AlNi2W [Fm-3m, No. 225]
functional: DFT-PBE
N(E) within ~0.2 eV of EF: 0.667 states/eV per atom

CuCdO2 [P21/m, No. 11]
functional: DFT-PBEsol
N(E) within ~0.2 eV of EF: 0.187 states/eV per atom

RhRu [P3m1, No. 156], with the lattice vectors of RuCo
functional: DFT-PBEsol
N(E) within ~0.2 eV of EF: 0.863 states/eV per atom

L21 Co2MnSb
functional: DFT-PBE
remark: doubtful
N(E) within ~0.2 eV of EF: 0.304 states/eV per atom
spin polarization near EF: 50.68 %

NiCoFe2B2 [Fmm2, No. 42], under biaxial strain of +1.5% in the (001) plane
functional: DFT (LDA)
N(E) within ~0.2 eV of EF: 1.103 states/eV per atom
spin polarization near EF: -32.33 %
largest on-site spin moment: 1.421 μB
strain energy per atom: 3.894 meV per atom
mean biaxial stress (tension positive): 5.604 GPa

TiHfN2 [P-6m2, No. 187]
functional: DFT-PBE
N(E) within ~0.2 eV of EF: 0.269 states/eV per atom

MnNbB2 [Amm2, No. 38]
functional: DFT-PBEsol
N(E) within ~0.2 eV of EF: 0.598 states/eV per atom
average band velocity magnitude at EF: 2.982 10⁵ m/s
spin polarization near EF: 36.90 %
largest on-site spin moment: 1.629 μB

ZrFe2Si2 [I4/mmm, No. 139], under biaxial strain of -1.2% in the (001) plane
functional: DFT-PBE
N(E) within ~0.2 eV of EF: 0.860 states/eV per atom
strain energy per atom: 3.298 meV per atom
mean biaxial stress (tension positive): -3.133 GPa